{"formula": "B5P3As2", "sg": "R3m", "case": "-3% uniaxial strain along [0001]", "xc": "GFN1-xTB (tight binding)", "total energy per atom referenced to zero strain [meV atom⁻¹]": 12.87, "tension-positive uniaxial stress [GPa]": -11.23}
{"formula": "hexagonal dihafnium sulfide (Hf2S)", "sg": "P6_3/mmc", "case": "under biaxial strain of -0.75% in the (11-20) plane", "xc": "PW91", "calculated bandgap [eV]": 0.00}
{"formula": "orthorhombic Pb4SSe3", "sg": "Pmm2", "case": "starting from the Pm structure", "xc": "rev-vdW-DF2", "ΔE (vs. Pmm2 phase) [meV atom⁻¹]": 0.00}
{"formula": "trigonal tellurium", "sg": "P3_121", "xc": "HSE06@PBE", "calculated lowest direct bandgap [eV]": 0.557, "observed": "band gap 0.32 eV (hexagonal, electrical conductivity)"}